Simulation summary

compound & space group & functional & pressure coefficient dν/dP of the highest optical mode at Γ [cm⁻¹ per GPa] & Grüneisen parameter γ of the highest Γ-point mode & pressure slope dν/dP of the highest-wavenumber Raman band [cm⁻¹ per GPa] & γ$_{min}$ for Γ-point modes with ω > 50 cm⁻¹ & B (hydrostatic compression) [GPa] & highest Γ-point phonon frequency without LO–TO splitting [cm⁻¹] \\
\hline
Sr$_{4}$NiPd$_{3}$B$_{4}$N$_{4}$ & P$\bar{4}$2m & DFT-r2SCAN & 1.47 & 0.12 & 1.47 & 0.12 & 111 & 1326 \\
CdI2-type manganous iodide & - & r2SCAN+rVV10 & 3.42 & 0.33 & 6.73 & 0.33 & 18 & 180 \\